First-principles data

Compound & Symmetry & System & Theory & Lattice thermal conductivity κ$_{L}$ in the c direction at 600 K from the phonon BTE with the r2SCAN functional [W/m·K] \\
\hline
hexagonal CaAl$_{2}$O$_{4}$ & - & temperature: 600 & r2SCAN & 1.91 \\
chalcopyrite ZnSiAs2 & I-42d & temperature: 600 & r2SCAN & 9.29 \\